[r2SCAN meta-GGA] monoclinic hafnia, Sn-on-Hf substitution neighboring a Sr-on-Hf substitution, net charge -2 e: Bader charge of one O atom 0.9 Å from the defect center = -1.30 e, Bader charge of one O atom 2.2 Å from the defect center = -1.31 e, Bader charge of one O atom 2.4 Å from the defect center = -1.31 e, Bader charge of one O atom 2.6 Å from the defect center = -1.34 e, Bader charge of one Hf atom 2.9 Å from the defect center = 2.62 e, Bader charge of one Hf atom 3.1 Å from the defect center = 2.64 e
[r²SCAN on r²SCAN+rVV10 geometries] hydroxylated m-ZrO2(001) at a bridging OH coverage of 7.5 nm⁻², surface O atom (bonded to 2 Zr, and to Ti of the adsorbate; 0.9 Å below the adsorbate-free surface's top heavy atom; one of 2 alike) beside the adsorbed product of the step O-H* + Ti(OiPr)4 → O-Ti(OiPr)3* + iPrOH, adsorption density 0.93 nm⁻² (remark: the product may have lower forms): initial-state Bader charge of O (no core hole) = -1.28 e, QTAIM charge of O in the presence of the core hole, including the hole's charge = -0.80 e, full span of initial-state O 1s XPS shifts within the set of like atoms (highest − lowest) = 0.22 eV